DFT results

orthorhombic La₃Al₄Si₄ in No. 71
functional: r²SCAN
interband ε2 (3 eV): 14
interband ε2 (5 eV): 7.8